Simulation summary

Q: What does strained cells' levels (r2SCAN, without spin-orbit coupling) give for Tl3TaSe4 (space group I-43m)?
A: The electron deformation potential is 1.4 eV.